Crystal, Symmetry, System, Functional, Remark, Sr 3d core-level binding energy shift relative to substitutional Sr on the Hf site in charge state -2 [eV]
ordered Hf₀.₅Zr₀.₅O₂, Pc, "pair made of a Sr-for-Hf substitution and a N-for-O substitution (SrHf–NO), polar orthorhombic phase, Hf and Zr in alternate (001) planes, charge -1, on the O site with 2 Hf at 2.12 to 2.24 Å and 2 Zr at 2.15 to 2.26 Å, atom: Sr with 7 O at 2.30 to 2.87 Å and 1 N at 2.53 Å, part of the defect", PBEsol ΔSCF on r²SCAN geometries, "such values missed their lab check, which had only other elements", 0.58